Compound; Symmetry; Method; Result
C11H7Co2N3O7; P-1; r²SCAN+rVV10; "separation of the two highest valence bands in the VBM spin channel 0.06 eV; E_VBM − E_VBM(opposite spin) 0.16 eV"
wadeite-type Rb₂TiSi₃O₉; -; r2SCAN meta-GGA; "absolute value of eQV_zz/h at the titanium nucleus 6.92 MHz; highest ν_NQR(Ti) 1.48 MHz; V_zz(Si) 3.47 ×10²¹ V/m²; silicon electric field gradient (EFG) asymmetry parameter 0.89"
orthorhombic CuSeCl; Cmce; r²SCAN+rVV10; "valence-band density-of-states effective mass 4.2 m0; N_V (300 K) 2.2e+20 cm^-3; separation of the two highest valence bands in the VBM spin channel 0.00 eV"
rhombohedral Li₂ZrTeO₆; R3; r2SCAN meta-GGA; "modulus of elasticity in shear 97.3 GPa; modulus of elasticity 235 GPa; ν 0.21; D_calc 5.10 g cm⁻³; bulk modulus B 133 GPa; Ranganathan–Ostoja-Starzewski anisotropy index 0.52"